Calculated properties

| Compound | Space group | System | Method | Remark | Result |
|---|---|---|---|---|---|
| KV3Sb5 | P6/mmm | Bi substituting for Sb (6-fold site), 1 in 15 | PBEsol | - | substitutional energy 0.67 eV |
| chalcopyrite zinc tin arsenide | - | vanadium-for-Sn substitution, 1 in 8 | r2SCAN | - | net spin magnetization integrated over the cell 1.044 μB; highest spin magnetic moment among all atomic sites 1.419 μB |
| monoclinic Sn2Li4SO5 | Cm, monoclinic | - | MACE-MPA-0+D3(BJ) (machine-learned potential) | - | volume 13.2 Å^3/atom |
| Pd2BaSb2 | - | thin (100)-oriented layer, about 7 Å thick | HSEsol | - | work function Φ 3.89 eV |
| (100) tetragonal Ni2PtFe surface | I-4m2, tetragonal | 7.3 Å film | mTASK | - | work function Φ 4.21 eV |
| cubic Cu4PtLa | F-43m, cubic | neutral Pt monovacancy, 24-atom cell, from the pure elements | PET-OMat-S (machine-learned potential) | - | ΔE_f 1.82 eV |
| Ca4RhPd3 | P4/mmm | neutral Pd-on-Rh antisite, 32-atom cell, from the pure elements | OFR2 | doubtful: it includes the strain energy of another functional's geometry | ΔE_f -0.81 eV |
| trigonal Ni3Co5Fe2 | P3m1, trigonal | Mn-for-Fe substitution (next to 3 Co, 6 Fe and 3 Ni), 16.7% Mn | r2SCAN | - | density of states within about 0.4 eV of the Fermi energy 0.936 states/eV per atom; spin polarisation near the Fermi level -68.69 %; net spin magnetization integrated over the cell 48.56 μB; highest spin magnetic moment among all atomic sites 3.135 μB |